1. adsorbate-free Ir(111), surface Ir atom (bonded to 9 Ir, and to N of the adsorbate; level with the adsorbate-free surface's top heavy atom; one of 3 alike) beside the adsorbed product of the step N2H4 → NHNH2* + H* (N2H4 dissociates at a bond to H), at a coverage of 0.98/nm²: r2SCAN ΔSCF on r2SCAN+rVV10 geometries (remark: the product may have lower forms) EB(Ir 4f7/2) (EF = 0, calibrated to one experimental line) 60.66 eV, Ir 4f7/2 relative binding energy (substrate line set to zero) -0.15 eV, initial-state contribution to the Ir 4f7/2 core-level shift relative to the substrate peak -0.24 eV, Ir 4f7/2 core-level shift from the substrate line (final-state part only) 0.09 eV